Computed values

With B3LYP-D4/C-PCM with no outer waters, we obtain for [Ru(C2O4)(OH)(H2O)3]⁻(aq) (octahedral, singlet, ligand bound by 2 carboxyl O; ligand, in any protonation state: oxalate) a highest normal-mode frequency (harmonic) of 3809 1/cm.
With B3LYP-D4/C-PCM with no outer waters, we obtain for the monocation [Mo(C4H4O6)(H2O)3]⁺ in water solution (octahedral, quartet, ligand bound by 1 alcohol OH and 2 carboxyl O, protonated at alcohol O and coordinated alcohol O; ligand, in any protonation state: L-tartrate) a highest normal-mode frequency (harmonic) of 3790 1/cm.
Calculations on [Cu(C6H4N3)2]⁻(aq) (linear, singlet, ligand bound by 2 ring N; ligand, in any protonation state: benzotriazole) with B3LYP-D4/C-PCM with no outer waters yield a highest normal-mode frequency (harmonic) of 3201 1/cm.
Calculations on [Sn(SO4)2]2- in aqueous media (distorted pyramidal, with the ion at the apex, singlet, ligand bound by 4 sulfuryl O; ligand, in any protonation state: sulfate) with B3LYP-D4/C-PCM with no outer waters yield a highest normal-mode frequency (harmonic) of 1168 1/cm.